DD-r2SCANH predicts that Be substituting for Cu (site 1 of 5) in Cu2WO4 [P-1] (1 in 8) has a computed E<sub>LUMO</sub> − E<sub>HOMO</sub> of 1.450 eV and a net magnetic moment of the simulation cell (spin only) of 1 μ_B.

HSE predicts that the (110) MnRh<sub>2</sub>Al surface [Fm-3m] (8.4 Å thick layer) has a magnetic moment of 1.3 Bohr magnetons per atom.